| compound | space group | method | result |
|---|---|---|---|
| orthorhombic Au2FeY5 | Pbam | DFT-r2SCAN | mean atomic volume 25.4 Å3/atom |
| NiPtCrO6 | P-31c | r2SCAN+U | d ln μ/d ln V of the magnetic moment μ 0.36; inverse volume compressibility 163 GPa |
| tetragonal Cs2F5OTlZr | I4mm | DFT-r2SCAN | Bader partial charge averaged over Cs sites 0.91 e; Bader partial charge averaged over Tl sites 0.84 e; Bader partial charge averaged over Zr sites 2.73 e; Bader partial charge averaged over O sites -1.29 e; Bader partial charge averaged over F sites -0.82 e |
| PbZnF6 | R-3 | DFT-r2SCAN | Bader partial charge averaged over Pb sites 2.53 e; Bader partial charge averaged over Zn sites 1.57 e; Bader partial charge averaged over F sites -0.68 e |